{"compound": "the reaction Si3H8* → SiH3SiH2SiH2* + H* on Si-terminated NbSi2(10-12) precovered with 9.1 Cl per nm²", "system": "1.53 nm² cell", "method": "harmonic transition-state theory on r2SCAN+rVV10//rev-vdW-DF2", "remark": "the same calculation in rev-vdW-DF2 missed its lab check on clean surfaces' barriers; the surface itself rearranges; an adsorbed state may be short-lived; it may split as it lands; the layer has a lower arrangement that the search missed; the layer rearranges into a higher form than its reference, and a lower one may exist; the search may have missed a lower arrangement of the layer; may include a further rebuilding of the surface; the barrier may be far too high, as the top wasn't joined to the reactant; getting through the layer probably has a higher barrier; no saddle, as the path falls straight to the products; further bonds break past the saddle", "log10 of the forward rate constant in s⁻¹ (200 °C)": 3.6, "log10 of the forward rate constant in s⁻¹ (300 °C)": 4.6, "log10 of the forward rate constant in s⁻¹ (400 °C)": 5.4}